| Crystal | Space group | Case | Functional | Remark | Result |
|---|---|---|---|---|---|
| LiZn2AlO4 | I-42m | - | GGA-PBEsol | - | bulk modulus 122 GPa |
| Cu₂NiSiS₃Te | Cm | - | PBEsol+DMFT | - | largest lasting moment of a d shell in the paramagnet 0.698 μB; largest instantaneous moment of a d shell 1.043 μB; mass enhancement of the quasiparticles 1.772 |
| Mg₃CuNi₂In₃ | P6̄2m | - | GGA-PBEsol | - | energy of formation -0.11 eV per atom |
| PbZn₂CdSe₂Te₂ | Cm | - | GGA-PBEsol | doubtful: the cell and its end members may not have kept one structure | energy of mixing from PbCd3Se2Te2 and PbZn3Se2Te2 in the Cm structure -2.997 meV/atom |
| CuAlSTe | I2₁2₁2₁ | - | revM11 | - | calculated smallest direct gap 6.403 eV |
| Li₂GaO₂F | P3̄m1 | - | GGA-PBEsol | - | static permittivity 13.7 |
| ordered Rb₀.₅Na₀.₅InSi | P4mm | - | GGA-PBEsol | - | bulk modulus 23 GPa |
| Zr₂WS₆ | C2/m | - | r2SCAN+rVV10 | - | density of states within about 0.2 eV of the Fermi level 0.542 states/eV per atom |
| Lu₄NbV₃Si₄ | I4̄2m | - | BEEF-vdW | - | volume 18.4 Å³ per atom |
| NiAu₂In | P4/mmm | - | r2SCAN+rVV10 | - | volume 16.3 Å³ per atom |
| ordered LiGa₀.₅Al₀.₅O₂ | I4̄ | - | PET-MAD-S 1.6 (machine-learned potential) | - | lowest optical phonon at the zone centre (negative if imaginary) 250.8 cm⁻¹; mean lattice thermal conductivity at 300 K 22.07 W/(m K); lattice thermal conductivity across the c axis at 300 K 19.53 W/(m K); lattice thermal conductivity along the c axis at 300 K 27.14 W/(m K); mean lattice thermal conductivity at 300 K with a single isotope of each element 22.58 W/(m K) |
| Ta₇Mo | Cmmm | -0.8% equibiaxial strain in (010) | EAM (force field) | - | lowest optical phonon at the zone centre (negative if imaginary) 84.22 cm⁻¹ |
| Ga3AlAsSb3 | P3m1 | -3% uniaxial strain along [11-20] | LDA | - | density of states within about 0.2 eV of the Fermi level 0.037 states/eV per atom; energy relative to the unstrained cell 7.163 meV/atom; uniaxial stress, positive in tension -2.968 GPa |
| TaFeIrAl | F4̄3m | - | LDA | - | density of states within about 0.2 eV of the Fermi level 0.480 states/eV per atom; mean Fermi velocity 2.917 10⁵ m/s; spin polarisation near the Fermi level 84.54 %; largest spin moment on one atom 0.948 μB |
| NaSr₂LaTe₄ | P2/m | - | PBEsol+D3 | - | energy of formation -1.61 eV per atom |
| Ti₃Nb₃Ir₂ | R32 | - | HSE06 | doubtful: it includes the strain energy of another functional's geometry | energy of formation -0.62 eV per atom |